An O atom (bonded to 1 In and 2 Ga; 2.69 Å from the defect) (the lower in coupling of 2 such) at an O vacancy holding one H (charge +1; as H on metal; the missing O was bonded to 3 Ga; nearest metals Ga at 1.9 Å, Ga at 2.3 Å, Ga at 2.7 Å, Ga at 2.9 Å and Ga at 2.9 Å) in a-InGaO (In:Ga = 1:2) was studied in HSE06 on r2SCAN geometries (remark: such values missed their lab check; a learned potential made the glass), where its quadrupole coupling C_Q of ¹⁷O equals 3.41 MHz.

Within RPBE//rev-vdW-DF2, adsorbed MoBr4 on the silicon-terminated (110) surface of Mo3Si already bearing 7.4 CH3 per square nanometer (surface cell area 1.35 nm²) (remark: the same calculation in rev-vdW-DF2 missed its lab check on clean surfaces; the layer has a lower arrangement that the search missed) is found to have an adsorption energy (negative if bound) of 0.21 eV.

A Zn atom (bonded to 4 O; 2.54 Å from the defect) at interstitial H (charge -1; as H on metal; nearest metals In at 1.8 Å, Zn at 1.9 Å, Zn at 2.5 Å, Zn at 3.0 Å and Zn at 3.0 Å) in amorphous InGaZnO_x (In/Ga/Zn molar ratio 1/3/6) was studied in LAK on r2SCAN geometries (remark: such values missed their lab check; a learned potential made the glass; usually not the lowest form at this charge), where its quadrupole coupling C_Q of ⁶⁷Zn equals -19.5 MHz.

A Pd-on-Zr substitution in baddeleyite (zirconium oxide) (total spin moment of 0 μB in the 0 charge state and 1 μB in the -1 charge state) was studied in r²SCAN (remark: such values missed their lab check), where its relaxation energy (charge 0, from the geometry of charge -1) equals 1.02 eV, its Huang Rhys factor (charge 0, from the geometry of charge -1) equals 19, its effective phonon energy (charge 0, along the 0/-1 configuration coordinate) equals 48 meV, its relaxation energy (charge -1, from the geometry of charge 0) equals 1.07 eV, its Huang Rhys factor (charge -1, from the geometry of charge 0) equals 21 and its effective phonon energy (charge -1, along the 0/-1 configuration coordinate) equals 44 meV.

The band of the O-H stretch of weakly hydrogen-bonded OH bonded to Si (the lower in wavenumber of 2 such; 3 modes per cell) at the reacting site before the step O-SiMe3* + AlCl3 → O-AlCl2* + SiMe3Cl (earlier: SiMe3(NMe2) binds at O-H and loses NMe2 as HNMe2) on α-cristobalite SiO2(101) with 4.9 single silanols per nm² (1.6 nm² cell) was studied in r2SCAN+rVV10 (remark: such values missed their lab check in r2SCAN+rVV10; rough for a hydrogen-bonded group), where its anharmonic wavenumber (Morse estimate) equals 3494 cm-1.

Within DD-PBE0 on HSE06 geometries, a Sn–Ti defect pair (Sn_Hf–Ti_Hf) in m-hafnium dioxide (charge +1, spin 1/2, about C1 symmetry, nucleus: Hf with 7 O at 2.03 to 2.23 Å, 2.23 Å from the atom with the most spin) (remark: hardly checked against measurements for such a metal; the isotropic part lacks core polarization) is found to have an isotropic ¹⁷⁷Hf hyperfine coupling a of -13.5 MHz and an axial ¹⁷⁷Hf hyperfine coupling b (A∥ = a + 2b) of -0.63 MHz.

Within HSE06 on r2SCAN geometries, an In atom (bonded to 6 O at 2.09 to 2.46 Å) in amorphous In2O3 (defect-free, quenched sample 7) (remark: such values missed their lab check, which had only other elements; a learned potential made the glass) is found to have a quadrupole coupling C_Q of ¹¹⁵In of -103 MHz.

Within r2SCAN+rVV10, P42/nmc tetragonal Hf0.75Zr0.25O2, Gd on 6.25% of cation sites, compensating O vacancies on 1.56% of O sites (σ = 0, single SQS configuration, Hf23Zr7Gd2O63) (remark: not checked against measurements) is found to have a mean optical permittivity of 4.81.

Within r²SCAN, an In atom (with a share of the trapped electrons; neighbours O at 2.11, 2.17, 2.40 and 2.42 Å; nearest metal Zn at 2.57 Å; 2.39 Å from the defect) at an O vacancy holding one H (charge -1; as H on metal; the missing O was bonded to 2 In and 2 Zn; nearest metals Zn at 1.7 Å, Zn at 1.9 Å, In at 2.4 Å, Zn at 2.5 Å and Ga at 3.2 Å) in amorphous In-Ga-Zn oxide (In:Ga:Zn = 3:1:1) (remark: a learned potential made the glass; it may ionize in a larger cell; metals trap two of the electrons, and in HSE06 such forms are almost never as stable as charge +1; includes a lasting rearrangement of the glass) is found to have a gain of s electrons in the atom's sphere (relative to the same atom without the defect) of 0.22.

A Zn atom (bonded to 5 O; 3.76 Å from the defect) at an O vacancy with one H 2.0 Å away (charge -1; as H on metal; the missing O was bonded to 3 In; the metals nearest to the vacant site are In at 1.7 Å, In at 1.7 Å, In at 2.2 Å, Ga at 3.6 Å and Ga at 3.6 Å) in amorphous InGaZnO_x (In/Ga/Zn molar ratio 3/1/2) was studied in HSE06 on r2SCAN geometries (remark: such values missed their lab check; a learned potential made the glass; metals trap two of the electrons, and in HSE06 such forms are almost never as stable as charge +1), where its quadrupole coupling C_Q of ⁶⁷Zn equals 12.3 MHz.

A Si atom (bonded to 3 Cl and Si, and to Ge of the surface) of intact adsorbed Si2Cl6 on bare Ge(100), with buckled dimers (p(2×2)) (coverage 0.78 per nm²) was studied in PBEsol ΔSCF on r2SCAN+rVV10 geometries (remark: its lab check passed, but had no case like this; at best metastable, as a reacted form is lower), where its core-level Si 2p3/2 binding energy (from the vacuum level of the adsorbate-free surface, calibrated to one measured line) equals 106.31 eV.

The reaction Si-H + CH3OH → Si-OCH3 + H2 of one molecule with one Si-H bond in hydrogenated amorphous silicon carbide (SiC:H) with 42% H (modelled as Si40C44H60) (at one 1.48 Å bond picked as typical, with the attacked Si bonded to 1 H, 1 C and 2 Si, and the leaving H to 1 Si) was studied in r2SCAN+rVV10 (remark: this method missed its lab check on reaction energies; the glass is a bond-switching model), where its reaction energy (from the free gas and the empty glass, with the by-product removed to the gas, negative if favourable) equals 0.25 eV.